{"compound": "Ta5B4C2", "space_group": "Immm", "method": "DFT-PBE", "ρ [g/cc]": 13.60, "signed distance to the hull of all other phases (positive above) [meV/atom]": 7, "cohesive energy [eV per atom]": 8.10, "density of states at the Fermi energy [per eV per atom]": 0.33}
{"compound": "Rb2CrO4", "space_group": "C2/m", "measured": "Rb2CrO4 (orthorhombic, Pnma): density = 3.518 g/cm³", "method": "DFT-r2SCAN", "ρ [g/cc]": 3.64, "signed distance to the hull of all other phases (positive above) [meV/atom]": 19, "cohesive energy [eV per atom]": 4.46}
{"compound": "NaPa(AsO4)2", "space_group": "C2/m", "method": "DFT-r2SCAN", "ρ [g/cc]": 4.72, "signed distance to the hull of all other phases (positive above) [meV/atom]": 50, "cohesive energy [eV per atom]": 5.15}
{"compound": "Sc6Co16Si7", "space_group": "Fm-3m", "method": "DFT-r2SCAN", "ρ [g/cc]": 6.38, "signed distance to the hull of all other phases (positive above) [meV/atom]": -12, "cohesive energy [eV per atom]": 5.11, "density of states at the Fermi energy [per eV per atom]": 0.67}
{"compound": "Ta2Al", "space_group": "Cmmm", "measured": "Ta2Al (P42/mnm): density = 12.774 g/cm³ (X-ray)", "method": "DFT-PBE", "ρ [g/cc]": 12.50, "signed distance to the hull of all other phases (positive above) [meV/atom]": 25, "cohesive energy [eV per atom]": 6.79, "density of states at the Fermi energy [per eV per atom]": 0.64}
{"compound": "CsRb4F5", "space_group": "P4/m", "method": "r2SCAN+rVV10", "ρ [g/cc]": 4.80, "signed distance to the hull of all other phases (positive above) [meV/atom]": 44, "cohesive energy [eV per atom]": 3.73}
{"compound": "Na2BaSn", "space_group": "Fm-3m", "method": "DFT-r2SCAN", "ρ [g/cc]": 4.08, "cohesive energy [eV per atom]": 2.27, "density of states at the Fermi energy [per eV per atom]": 0.08}
{"compound": "NaIn3F6", "space_group": "Fm-3m", "method": "DFT-r2SCAN", "ρ [g/cc]": 4.95, "signed distance to the hull of all other phases (positive above) [meV/atom]": 50, "cohesive energy [eV per atom]": 3.79}
{"compound": "Fr2CdNiF6", "space_group": "P63/mmc", "method": "r2SCAN+U", "ρ [g/cc]": 6.97, "signed distance to the hull of all other phases (positive above) [meV/atom]": 7}
{"compound": "YNi3ZnAl", "space_group": "P2/m", "method": "DFT-r2SCAN", "ρ [g/cc]": 6.81, "signed distance to the hull of all other phases (positive above) [meV/atom]": 17, "cohesive energy [eV per atom]": 4.34, "density of states at the Fermi energy [per eV per atom]": 0.58}
{"compound": "SOCl3", "space_group": "P1", "method": "r2SCAN+D4", "ρ [g/cc]": 1.95, "signed distance to the hull of all other phases (positive above) [meV/atom]": 39}
{"compound": "K2HP3O9", "space_group": "P1", "method": "DFT-r2SCAN", "ρ [g/cc]": 2.11, "signed distance to the hull of all other phases (positive above) [meV/atom]": 30, "cohesive energy [eV per atom]": 4.88}
{"compound": "LuCr2O7", "space_group": "P1", "method": "r2SCAN+U", "ρ [g/cc]": 3.34, "density of states at the Fermi energy [per eV per atom]": 0.07}
{"compound": "NaOCN", "space_group": "R3m", "measured": "density = 1.937 g/cm³ (F5_1 type)", "method": "DFT-r2SCAN", "ρ [g/cc]": 1.95, "signed distance to the hull of all other phases (positive above) [meV/atom]": 21, "cohesive energy [eV per atom]": 5.12}
{"compound": "K2MnV2O7", "space_group": "R-3m", "method": "r2SCAN+U", "ρ [g/cc]": 2.74, "signed distance to the hull of all other phases (positive above) [meV/atom]": 32}
{"compound": "NiReF6", "space_group": "I4/m", "method": "PBE+U", "ρ [g/cc]": 4.91}
{"compound": "Cu3Cl4", "space_group": "I-42m", "method": "r2SCAN+rVV10", "ρ [g/cc]": 3.89, "signed distance to the hull of all other phases (positive above) [meV/atom]": -38, "cohesive energy [eV per atom]": 3.25, "density of states at the Fermi energy [per eV per atom]": 0.79}
{"compound": "MnNb2O6", "space_group": "P42/mnm", "measured": "MnNb2O6 (columbite, Pbcn): density = 5.316 g/cm³ (X-ray density)", "method": "DFT-r2SCAN", "ρ [g/cc]": 5.31, "cohesive energy [eV per atom]": 6.40}
{"compound": "hexagonal LiI", "measured": "LiI (Fm-3m): density = 4.061 g/cm³ (single crystal, 298 K), cohesive energy = 129.7 kcal/mol (298 K)", "method": "DFT-PBE", "ρ [g/cc]": 3.32, "signed distance to the hull of all other phases (positive above) [meV/atom]": -852, "cohesive energy [eV per atom]": 2.70}
{"compound": "Mg3Ru8Sn5", "space_group": "Pm-3m", "method": "DFT-r2SCAN", "ρ [g/cc]": 9.72, "cohesive energy [eV per atom]": 4.63, "density of states at the Fermi energy [per eV per atom]": 0.832}
{"compound": "KNiBr3", "space_group": "P63/mmc", "method": "r2SCAN+rVV10", "ρ [g/cc]": 4.10, "signed distance to the hull of all other phases (positive above) [meV/atom]": 20, "cohesive energy [eV per atom]": 3.24}
{"compound": "NaCrVF6", "space_group": "P312", "method": "r2SCAN+U", "ρ [g/cc]": 3.45}
{"compound": "Li2TiGe2O7", "space_group": "C2/c", "method": "DFT-r2SCAN", "ρ [g/cc]": 4.16, "cohesive energy [eV per atom]": 5.26}
{"compound": "LiHB2O4", "space_group": "P21", "method": "DFT-r2SCAN", "ρ [g/cc]": 2.72, "cohesive energy [eV per atom]": 5.68}
{"compound": "SrRhF7", "space_group": "C2/m", "method": "DFT-r2SCAN", "ρ [g/cc]": 3.88, "cohesive energy [eV per atom]": 3.91}
{"compound": "RbKPd2F6", "space_group": "Fm-3m", "method": "DFT-r2SCAN", "ρ [g/cc]": 4.77, "signed distance to the hull of all other phases (positive above) [meV/atom]": -1, "cohesive energy [eV per atom]": 3.64}
{"compound": "YScCu2Ga", "space_group": "P42/mnm", "method": "DFT-r2SCAN", "ρ [g/cc]": 5.99, "signed distance to the hull of all other phases (positive above) [meV/atom]": 84, "cohesive energy [eV per atom]": 4.12, "density of states at the Fermi energy [per eV per atom]": 0.75}
{"compound": "KMnF3", "space_group": "I4/mcm", "measured": "KMnF3 (perovskite, Pm-3m): density = 3.42 g/cm³", "method": "r2SCAN+U", "ρ [g/cc]": 3.42, "signed distance to the hull of all other phases (positive above) [meV/atom]": -23}
{"compound": "BiGaO3", "space_group": "P4mm", "method": "DFT-r2SCAN", "ρ [g/cc]": 8.46, "signed distance to the hull of all other phases (positive above) [meV/atom]": 35, "cohesive energy [eV per atom]": 4.40}
{"compound": "NiMn(SeO3)2", "space_group": "P21/c", "method": "r2SCAN+U", "ρ [g/cc]": 5.21}
{"compound": "SrAg", "space_group": "Pnma", "measured": "SrAg (orthorhombic, Pnma): density = 5.13 g/cm³ (X-ray diffraction)", "method": "DFT-r2SCAN", "ρ [g/cc]": 5.14, "signed distance to the hull of all other phases (positive above) [meV/atom]": -34, "cohesive energy [eV per atom]": 2.62, "density of states at the Fermi energy [per eV per atom]": 0.57}
{"compound": "MgNiGa", "space_group": "Imma", "method": "DFT-r2SCAN", "ρ [g/cc]": 5.87, "cohesive energy [eV per atom]": 3.44, "density of states at the Fermi energy [per eV per atom]": 0.30}